First-principles data

r²SCAN on r²SCAN+rVV10 geometries run on freestanding ZrO2 membrane with (010) faces and 6 cation layers, derived from the polar oIII polymorph (Pca2_1), c-polar, 2×1, unterminated surfaces, Ge for Zr at 1 per 54 Å² cell, dopants sited in the second cation layer (remark: not checked against measurements) finished: solution energy (taking up rutile GeO2 and giving off monoclinic ZrO2) = -0.094 eV per Ge, change on doping in the vacuum-level step (face near the dopants minus far face) = -0.28 eV